DFT results

titanium silicide TiSi₂ (Cmcm), C interstitial, other low-energy C site, coordination shell 3 Si + 2 Ti, distance to nearest ideal Ti position 1.77 Å by r2SCAN+rVV10 on rescaled r2SCAN geometries (remark: not checked against measurements) → relative energy (above r2SCAN's most stable site, which has C next to 3 Si and 2 Ti; without zero-point energy) 0.15 eV